PbIn2NpCl8 [P2/m] was studied in r2SCAN+rVV10, where its hole mass m_h at 7 degrees from [101] equals 0.97 m₀, its hole effective mass along the b axis equals 6.0 m₀ and its hole mass m_h at 22 degrees from [10−1] equals 7.7 m₀.
Within DFT (r2SCAN), Sc2Ru5GeSi2 [P4/mbm] is found to have a mean atoms-in-molecules (AIM) basin volume for Sc of 10.3 Å³, a mean atoms-in-molecules (AIM) basin volume for Ru of 18.6 Å³, a mean atoms-in-molecules (AIM) basin volume for Ge of 13.9 Å³ and a mean atoms-in-molecules (AIM) basin volume for Si of 9.8 Å³.